Calculated properties

α-quartz SiO2 (P3221), C on O's site next to C on Si's site, in its lowest form at each charge
functional: r²SCAN
remark: the supercell may bias an open shell's anisotropy; not checked against measurements
dE_f/dε_∥ ((001) biaxial strain, tension positive, charge state +1, E$_F$ = E$_{VBM}$): 169 meV/%
strain sensitivity of the defect formation energy under [100] uniaxial tensile stress, signed minimum over orientations (q = +1, Fermi level at VBM): 39 meV/%
maximum strain derivative of the defect formation energy over orientations, uniaxial tension along [100], charge state +1, Fermi level at the VBM: 130 meV/%

alpha-aluminium oxide (R-3c, No. 167), carbon dopant on an oxygen site adjacent to a carbon dopant on an oxygen site, in its lowest form at each charge
functional: r²SCAN
remark: the supercell may bias an open shell's anisotropy; not checked against measurements
biaxial strain coefficient of the formation energy, (001) plane, tensile strain positive, charge state q = 0: -300 meV/%
dE_f/dε for uniaxial stress ∥ [100] (ε > 0 in tension, q = 0, min. over orientations): -136 meV/%
maximum ∂E$_{form}$/∂ε over orientations, uniaxial tension along [100] with lateral relaxation, charge state 0: -68 meV/%

cassiterite (stannic oxide), osmium dopant on a tin site, in its lowest form at each charge
functional: r²SCAN
remark: the supercell may bias an open shell's anisotropy; not checked against measurements
dE_f/dε_∥ ((001) biaxial strain, tension positive, charge state +1, E$_F$ = E$_{VBM}$): 73 meV/%
slope of defect formation energy vs. tensile strain, uniaxial stress along [100], charge +1, Fermi level at the valence band edge: 15 meV/%